## first intermediate in the aqueous oxidation of the Ge-Si bond of Ge(OH)2-Si on an edge of a ten-atom cage cut from silicon and capped with H, as on a (100) face, with Si elsewhere (a cluster model of SiGe) by H2O2, 3 further explicit waters, etchant at 1 mol/L, multistep oxidation; at this point: with the bond whole
ωB97M-V/SMD//B3LYP-D4 results
Ge-Si Wiberg bond order (bond to the leaving group): 0.47
intrinsic atomic orbital charge on the central Ge: 0.57 e
intrinsic atomic orbital charge on the leaving Si: 0.50 e

## second activated complex formed when an aqueous OH⁻ ion cleaves the germanium–silicon bond of the SiGe model compound Ge(SiH3)(OH)2-SiH3, no further explicit waters, etchant at 1 mol/L, associative path; at this point: Ge-Si breaks
ωB97M-V/SMD//B3LYP-D4 results
Ge-Si Wiberg bond order (bond to the leaving group): 0.07
intrinsic atomic orbital charge on the central Ge: 1.31 e
intrinsic atomic orbital charge on the leaving Si: -0.31 e

## intermediate in the aqueous oxidation of the Ge-Si bond of Ge(SiH3)2(OH)-SiH3 (a cluster model of SiGe) by H2O2 with NH3, 3 further explicit waters, etchant at 1 mol/L, its parts already together, multistep oxidation; at this point: with the bond whole
ωB97M-V/SMD//B3LYP-D4 results
Ge-Si Wiberg bond order (bond to the leaving group): 0.90
intrinsic atomic orbital charge on the central Ge: 0.26 e
intrinsic atomic orbital charge on the leaving Si: 0.57 e